Calculated properties

At the r²SCAN with HSE06's shift level, amorphous Si66Al17Y17 oxynitride with 22% N (remark: a learned potential made the glass) shows a theoretical Tauc gap of 5.29 eV and a refractive index at 633 nm of 1.721.
According to r²SCAN with HSE06's shift, glassy ZTO (Sn:Zn = 60:40) (remark: a learned potential made the glass) has a refractive index at 633 nm of 2.082.